Within HSE06, Mo on Ga's site in beta-Ga2O3 [C2/m] (charge 0, spin 3/2, on the Ga site with 6 O at a mean 2.00 Å, about Cs symmetry) is found to have a net spin on all the Ga atoms of 0.06 electrons, a net spin on all the Mo atoms of 2.45 electrons and a net spin on all the O atoms of 0.48 electrons.
Within a mean-field microkinetic model on rev-vdW-DF2 (worse than guessing on published processes), thermal ALD of iridium on Ir(100) from (ethylcyclopentadienyl)(1,3-cyclohexadiene)iridium(I) with consecutive O2 and H2 pulses (doses: 10 Pa for 2 s then 100 Pa for 10 s then 100 Pa for 10 s, with 5 s purges, chd: 1,3-cyclohexadiene) (remark: this model missed its lab check; the model has no sink for the precursor's carbon, so any that stays limits growth; etching; that may be false, as this functional puts deposition too far uphill; the outcome rests on a by-product's vapour pressure, which is very unsure; etching may be this functional's error) is found to have a net Ir growth per cycle (400 °C) of -5.3 atoms/nm².
Within HSE06, Hf0.5Zr0.5O2:(Ba,Nb) in the polar Pca2₁ phase, on 6.25% and 12.5% of cation sites respectively (stress-free, one quasi-random Hf13Zr13Nb4Ba2O64 cell, single domain, axis 1 the long one and 3 along the polarization as counted from fluorite) (remark: not checked against measurements) is found to have a piezoelectric constant e33 of -2.07 C/m², a piezoelectric constant e31 of -3.66 C/m², a piezoelectric constant e32 of -2.69 C/m², a piezoelectric constant e15 of -0.51 C/m² and a piezoelectric constant e24 of 0.38 C/m².
Within HSE06 at r2SCAN's lattice, the C–La complex (C_O–La_Hf) in o-HfO2 [Pca2_1, orthorhombic] (charge -1, at a 4-fold site of O, C1 symmetry) is found to have a bond length C-O (at the defect) of 1.560 Å.